First-principles data

At the harmonic transition-state theory on r²SCAN+rVV10//rev-vdW-DF2 level, PF* dissociation into F* and P* on the Si-terminated (10-11) surface of hexagonal MoSi2 (remark: the same calculation in rev-vdW-DF2 missed its lab check on barriers) shows a log10 kf(200 °C) in s⁻¹ of 7.4, a log10 kf(300 °C) in s⁻¹ of 8.4, a log10 kf(400 °C) in s⁻¹ of 9.0 and a 300 °C reverse rate constant per site at unit coverages, log10(k/s⁻¹) of -5.0. According to B3LYP-D4/C-PCM with no outer waters, [MoO2Cl2(H2O)2](aq) (distorted octahedron, spin multiplicity 1) has a bond length r(O-H) at the H bearing the most positive charge of 0.972 Å, an E_ZPE of 151.1 kJ/mol and a molybdenum coordination number (CN) of 6. According to r²SCAN+rVV10, initially bare a-Al2O3 with 2.7 HF adsorbed per nm² (simulation cell with a 1.11 nm² cross-section parallel to the surface) (remark: a rebuilt layer, which a real surface needn't reach; from a provisional projection; one patch of a glass that a learned potential made) has an ICOHP_avg,before of retained Al–O back bonds for surface Al that ends up bonded to 1 added F of -5.74 eV and a bond-averaged ICOHP for intact back bonds from surface Al with 1 added F to neighboring O, after modification of -5.22 eV. According to r2SCAN, substitutional N at the O site in an amorphous Al2O3 stack between TaN(001) electrodes (2.1 Å from the outermost atomic plane of the electrode at interface 1, coordinated by 2 Al and 1 Ta, 8.0×10¹³ cm⁻²) (remark: one site in one model; not checked against measurements) has a defect formation energy at the electrode Fermi level, referenced to N2 and O2 molecules of 2.69 eV. According to one-shot HSE06 on r²SCAN+rVV10 orbitals and geometries, a slab model of the monoclinic ZrO2 (111) surface (P21/c, free-standing, 5 cation layers) (εxx = εyy = +3%, clean slab) (remark: this method missed its lab check; the k-mesh can miss a band edge) has an IP (bulk VBM, average of both sides) of 7.74 eV. According to optB88-vdW on rev-vdW-DF2 geometries, an ordered monolayer of the thiol C10H5F17S (R-SH → RS* + H*, R = 1H,1H,2H,2H-perfluorodecyl, H* on a surface anion) on bare Cu2O(111) surface (Γ = 3.23 molecules nm⁻², 1/cell) (remark: this kind of calculation missed its lab check; such changes were mostly too negative; a non-stoichiometric surface may be more stable; includes a rearrangement of the surface) has a work function shift ΔΦ on coating (vacuum-level step, excluding band bending) of -0.55 eV. At the transition-state theory on r²SCAN+rVV10 level, CF3C2H4SH adsorbed on a-SiO2 slab with 4.1 surface OH per nm² (cell footprint 1.45 nm²) (remark: not checked against measurements; one patch of a glass that a learned potential made; the slab has a lower form) shows an Arrhenius Ea for molecular desorption at 250 °C of 0.71 eV, a log10 of the desorption prefactor of the molecularly adsorbed species in s⁻¹ at 250 °C of 17.4, a log10(k_des/s⁻¹) for molecular desorption at 150 °C of 8.9, a log10(k_des/s⁻¹) for molecular desorption at 250 °C of 10.6, a log10(k_des/s⁻¹) for molecular desorption at 350 °C of 11.6 and a log10(k_des/s⁻¹) for molecular desorption at 450 °C of 12.4. According to HSE06, a C_i center in wurtzite aluminium nitride (charge 0, spin 1, about Cs symmetry, nucleus: C with 1 N at 1.31 Å and 3 Al at 1.91 to 2.27 Å, part of the defect and with the most spin) (remark: the ground state is unsure) has an isotropic ¹³C hyperfine coupling constant of 10.0 MHz, an axial component b of the carbon-13 hyperfine tensor (A∥ = a + 2b) of -20.4 MHz, a Voronoi atomic spin population ρ of 0.802 electrons, a s contribution to the site's PAW-sphere spin magnetisation of 0.017 electrons and a PAW-sphere p spin population of the atom of 0.418 electrons. At the rev-vdW-DF2 level, the reaction Ti(N(CH3)2)2Cl2* + Al(N(CH3)2)2* → Al(N(CH3)2)2Cl* + Ti(N(CH3)2)2Cl* on Al-terminated γ-TiAl(110) (remark: this method puts whole depositions too far uphill) shows a reaction energy at infinite separation of the adsorbed species of -0.07 eV. According to r2SCAN, an In atom (bonded to 5 O; to 6 O without the defect; 3.36 Å from the defect) at interstitial H (charge -1; as H on metal; nearest metals Zn at 1.7 Å, Zn at 1.7 Å, Ga at 2.5 Å, Zn at 3.0 Å and Ga at 3.2 Å) in amorphous In-Ga-Zn oxide (In:Ga:Zn = 1:1:2) (remark: such values missed their lab check, which had only other elements; a learned potential made the glass; usually not the lowest form at this charge) has a ¹¹⁵In C_Q of 170 MHz and a quadrupolar asymmetry parameter ηQ of 0.60. At the RPBE//r²SCAN+rVV10 level, the reaction NH2* + aniline → NHPh* + NH3 (surface group's replacement) on Si(100)-2×1 saturated with coadsorbed NH2 and H (one pair per dimer, all NH2 on one side of the row) (calculated in a cell of 1.18 square nanometers) (remark: not checked against measurements) shows an E(TS) − E(adsorbed reactants) of 1.59 eV, a ΔE‡ relative to separated reactants of 1.70 eV, a reverse activation energy relative to the adsorbed products of 1.23 eV and an overall barrier for reaction and desorption, taken as the largest uphill energy difference from any earlier to any later state of 1.70 eV. At the HSE06 level, self-trapped holes (a peroxide at charge +2) in amorphous InGaZnO4 (cooled at 3 K/ps) (on atoms within a few Å of an O site at the top of the valence band, originally bonded to Ga at 1.86 Å, Zn at 2.01 Å, Ga at 2.08 Å, Zn at 2.16 Å, Fermi level at the conduction band minimum, against the perfect film) (remark: a learned potential made the glass; not checked against measurements, and a related check on crystals missed; one site in one model; includes a lasting rearrangement of the glass) shows an energy of formation for charge state +2 of 3.48 eV.